compound; symmetry; functional; result
Sb2OSe2; C2/m; r²SCAN+rVV10; "exfoliation energy 25.1 meV/Å²; exfoliation energy 108 meV/atom; layer ionisation energy 5.27 eV"
Eu2O(OH)2; P-3m1; r²SCAN+rVV10; "exfoliation energy 20.5 meV/Å²; exfoliation energy 34 meV/atom; exfoliation energy from a better stacking 31.6 meV/Å²; layer work function 1.82 eV"
AuGaTe3; P-1; r²SCAN+rVV10; "exfoliation energy 18.5 meV/Å²; exfoliation energy 85 meV/atom; layer ionisation energy 5.34 eV"
Ca(NH3)2(BH4)2; Pbcn; r²SCAN+rVV10; "exfoliation energy 18.8 meV/Å²; exfoliation energy 26 meV/atom; layer ionisation energy 6.55 eV; layer electron affinity 0.60 eV; layer thickness between outermost nuclei 5.73 Å"
Sb3SeS3; P-1; r²SCAN+rVV10; "exfoliation energy 19.5 meV/Å²; exfoliation energy 66 meV/atom; layer states at Fermi level 0.11 per eV per atom; layer work function 4.84 eV; layer thickness between outermost nuclei 6.28 Å"
PaS2I; Pmmn; r²SCAN+rVV10; "exfoliation energy 18.7 meV/Å²; exfoliation energy 65 meV/atom; layer ionisation energy 6.79 eV"
Ti3LiCl8; Cm; r²SCAN+U+rVV10; "exfoliation energy 12.3 meV/Å²; exfoliation energy 46 meV/atom; layer ionisation energy 5.31 eV; layer electron affinity 5.08 eV"
NiBa2P; Imm2; r²SCAN+rVV10; "exfoliation energy 32.8 meV/Å²; exfoliation energy 146 meV/atom; exfoliation energy from a better stacking 35.5 meV/Å²; layer states at Fermi level 0.56 per eV per atom; layer step in vacuum level 0.14 eV"
V2MgBr6; C2/m; r²SCAN+U+rVV10; "exfoliation energy 12.9 meV/Å²; exfoliation energy 53 meV/atom; layer ionisation energy 6.03 eV; layer electron affinity 2.81 eV"
Ni3Bi2Te2; C2/m; r²SCAN+rVV10; "exfoliation energy 30.9 meV/Å²; exfoliation energy 98 meV/atom; exfoliation energy from a better stacking 32.4 meV/Å²; layer states at Fermi level 0.68 per eV per atom; layer work function 4.24 eV"
Ba2RhZn; P63/mmc; r²SCAN+rVV10; "exfoliation energy 34.9 meV/Å²; exfoliation energy 149 meV/atom; layer states at Fermi level 0.86 per eV per atom; layer work function 2.58 eV; layer net moment 0.48 μB per formula unit"
Ba6IrO2; C2/c; r²SCAN+rVV10; "exfoliation energy 29.7 meV/Å²; exfoliation energy 171 meV/atom; layer states at Fermi level 0.84 per eV per atom; layer work function 2.45 eV; layer thickness between outermost nuclei 3.46 Å"
GaSeF; Pnnm; r²SCAN+rVV10; "exfoliation energy 23.7 meV/Å²; exfoliation energy 77 meV/atom; layer ionisation energy 7.82 eV; layer electron affinity 4.20 eV; layer thickness between outermost nuclei 4.10 Å"
BiSbOS2; P4/nmm; r²SCAN+rVV10; "exfoliation energy 31.1 meV/Å²; exfoliation energy 47 meV/atom; layer ionisation energy 4.82 eV; layer electron affinity 4.31 eV"
La4Se2Cl3; P-3m1; r²SCAN+rVV10; "exfoliation energy 14.0 meV/Å²; exfoliation energy 24 meV/atom; exfoliation energy from a better stacking 15.8 meV/Å²; layer states at Fermi level 0.45 per eV per atom; layer work function 3.67 eV"
vanadium oxytrifluoride (VOF3); Pc; r²SCAN+rVV10; "exfoliation energy 16.2 meV/Å²; exfoliation energy 44 meV/atom; layer step in vacuum level 0.16 eV; layer thickness between outermost nuclei 3.07 Å"